According to LAK, Nb-site Ta (Ta(Nb)) in NbRhNi4 (F-43m) (site fraction 1/4) has a density of states within about 0.4 eV of the Fermi level of 1.004 states/eV per atom.
According to MS2, Cu-site Pd (Pd(Cu)) in MgYCu2 (Fm-3m) (12.5% Pd-doped) has a density of states within about 0.4 eV of the Fermi level of 0.622 states/eV per atom.
According to r2SCAN+SOC, Ge substituting for Al (site 1 of 3) in TiAl5 (C2/m) (1 in 30) has a density of states within about 0.4 eV of the Fermi level of 0.576 states/eV per atom.
At the vdW-DF-cx level, a neutral Co-on-Pd antisite in Ti4Co3Pd (R-3m) (32-atom cell) shows a density of states within about 0.4 eV of the Fermi level of 1.293 states/eV per atom, a spin polarisation near the Fermi level of 3.24 %, a net spin moment of the cell of 7.122 μB and a largest spin moment on one atom of 0.818 μB.
At the TM level, KRb2SnPbCl8 (P-1) (remark: doubtful: the average over energy may be far from the value at the Fermi level itself, and can even change the other way) shows a density of states within about 0.4 eV of the Fermi level of 0.214 states/eV per atom.
According to PBEsol, Ge-site Al (Al(Ge)) in CaAu2Ge2 (I4/mmm) (site fraction 1/10) has a density of states within about 0.4 eV of the Fermi level of 0.340 states/eV per atom.
According to PBEsol, a neutral Mg vacancy (V(Mg)) in Mg3Y3RhAgCu (P3) (27-atom supercell) has a density of states within about 0.4 eV of the Fermi level of 0.752 states/eV per atom.
According to PBEsol, a neutral Au vacancy in ScNi2Au (P4/mmm) (32-atom cell) (remark: doubtful) has a density of states within about 0.4 eV of the Fermi level of 0.177 states/eV per atom.
According to r2SCAN, CaRhGe2 (C2/m) has a density of states within about 0.4 eV of the Fermi level of 0.471 states/eV per atom.
According to optB86b-vdW, PtPd2Ni5Si4 (Pm) has a density of states within about 0.4 eV of the Fermi level of 0.269 states/eV per atom.
According to HSE06, Mg substituting for Ta (6-fold site) in Ta4AlC3 (P63/mmc) (12.5% Mg) has a density of states within about 0.4 eV of the Fermi level of 0.201 states/eV per atom.
At the HSE06+D3(BJ) level, S-site P (P(S)) (site 3 of 4) in NbWS2Se2 (Cm) (site fraction 1/8) (remark: doubtful: the cell isn't fully relaxed) shows a density of states within about 0.4 eV of the Fermi level of 0.278 states/eV per atom.
According to rVV10, neutral Hf on the vanadium site (Hf(V)) (next to 3 Se and 3 Te) in Hf3V2Se9Te (P3m1) (45-atom supercell) (remark: doubtful) has a density of states within about 0.4 eV of the Fermi level of 0.391 states/eV per atom, a spin polarisation near the Fermi level of 61.68 % and a net spin moment of the cell of 5.732 μB.
According to HSE06, a neutral S vacancy (V(S)) (next to 2 Mo and 1 Ta) in a sheet of TaMo2S6 (27-atom supercell) has a density of states within about 0.4 eV of the Fermi level of 0.160 states/eV per atom.
According to PBEsol, Sr9LaPd4In2 (C2/m) (dopants far apart) has a density of states within about 0.4 eV of the Fermi level of 0.648 states/eV per atom.
According to PBEsol, a neutral Pd vacancy (V(Pd)) (site 3 of 4) in LaHf2Pd9 (P4/mmm) (24-atom supercell) has a density of states within about 0.4 eV of the Fermi level of 0.133 states/eV per atom.
According to PBEsol, S-site P (P(S)) (next to 3 Cr and 1 In) in breathing pyrochlore CuInCr4S8 (site fraction 1/16) (remark: doubtful: the moment doesn't fit the electron count, so bands are partly filled on this k-mesh) has a density of states within about 0.4 eV of the Fermi level of 0.256 states/eV per atom, a spin polarisation near the Fermi level of 72.17 %, a net spin moment of the cell of 22.76 μB and a largest spin moment on one atom of 2.737 μB.
According to r2SCAN, Sc8Te (P-62m) has a density of states within about 0.4 eV of the Fermi level of 1.035 states/eV per atom.
At the HSE06 level, Hf4NiSi (P4/mcc) shows a density of states within about 0.4 eV of the Fermi level of 0.691 states/eV per atom.
According to rev-vdW-DF2, FeCu2Al4 (I4/mmm) has a density of states within about 0.4 eV of the Fermi level of 0.471 states/eV per atom.
According to rev-vdW-DF2, Ti-site Ta (Ta(Ti)) (site 1 of 3) in Ti4Ni2P3 (Amm2) (site fraction 1/16) has a density of states within about 0.4 eV of the Fermi level of 0.581 states/eV per atom.
According to PBEsol, Cu-site Au (Au(Cu)) in MgAgCu (P4/nmm) (site fraction 1/8) has a density of states within about 0.4 eV of the Fermi level of 0.308 states/eV per atom.
At the r2SCAN level, As-site Si (Si(As)) (next to 2 Bi and 4 Sb) in BiSbAs2 (Pm) (site fraction 1/16) shows a density of states within about 0.4 eV of the Fermi level of 0.155 states/eV per atom.
According to r2SCAN, a neutral Zn-on-Ti antisite (site 3 of 3) in Ti5Ru4Zn (P4/mmm) (40-atom cell) has a density of states within about 0.4 eV of the Fermi level of 0.355 states/eV per atom.